Task: estimate the HISS+SOC result for a two-dimensional structure of HfSeHBr (R3m) (1 ML) (remark: doubtful).
Answer: EA 3.67 eV

Q: What does DFT (PBEsol) give for the (010) surface plane of ordered Sr0.5Ca0.5O2 (C2/m) (slab thickness = 9.5 Å)?
A: The surface formation energy is 0.63 J m⁻².

Task: estimate the DFT (PBEsol) result for the (10-10) surface plane of NbV2 (P63/mmc) (slab thickness = 13.1 Å).
Answer: density of states within about 0.2 eV of the Fermi energy 1.113 states/eV per atom

Q: What does r2SCAN+rVV10 give for the (110) surface plane of Rh3NiGa2 (P4/mmm) (slab thickness = 8.4 Å)?
A: The surface formation energy is 2.05 J m⁻².

Q: What does r2SCAN+SOC give for Nb2Ru3Al (P4/mmm)?
A: The heat of formation is -0.51 eV atom⁻¹.

Task: estimate the TM result for the (10-10) surface plane of Ti3Co2Al3 (P-62m) (slab thickness = 11.6 Å).
Answer: density of states within about 0.2 eV of the Fermi energy 0.802 states/eV per atom

Q: What does BEEF-vdW give for the (101) surface of Tl2WBr6 (I4/m) (11.7 Å film)?
A: The work function Φ is 4.81 eV.

Task: estimate the r2SCAN meta-GGA result for the (110) surface plane of Ta5Mn4Rh (P4/mmm) (slab thickness = 8.5 Å) (remark: doubtful: the cells may be in different spin or electronic states, so their differences needn't come from the stated change).
Answer: surface formation energy 2.88 J m⁻²